First-principles data

Q: What does LAK on r2SCAN geometries give for zinc-blende SiC (3C, F-43m) containing 7.6×10²⁰ Ga atoms/cm³ in place of 1.56% of the Si atoms (periodic dopants in the neutral charge state, lattice vectors of the r2SCAN-relaxed undoped host, spin-orbit effects omitted) (remark: not checked against measurements)?
A: The shift of the valence band maximum on doping, referenced to the host atomic cores is 0.116 eV, the unfolded spectral weight of the valence band maximum is 79 %, the Ga character at the top of the valence band is 4.8 %, the shift of the conduction band minimum on doping, referenced to the host atomic cores is 0.052 eV, the unfolded weight at the conduction band edge E_c is 99 % and the Ga character at the bottom of the conduction band is 0.9 %.

Q: What does HSE06 on r2SCAN geometries give for phosphorus-doped germanium (Fd-3m) with a substitutional dopant concentration of 3.4×10²⁰ cm⁻³ (0.781 at.%) (neutral dopants on a regular lattice, r2SCAN cell of the dopant-free crystal, SOC off, L valley used for the CBM) (remark: not checked against measurements)?
A: The shift of the valence band maximum on doping, referenced to the host atomic cores is -0.035 eV, the unfolded spectral weight of the valence band maximum is 99 %, the P character at the top of the valence band is 0.5 %, the shift of the conduction band minimum on doping, referenced to the host atomic cores is -0.072 eV, the unfolded weight at the conduction band edge E_c is 95 % and the P character at the bottom of the conduction band is 1.5 %.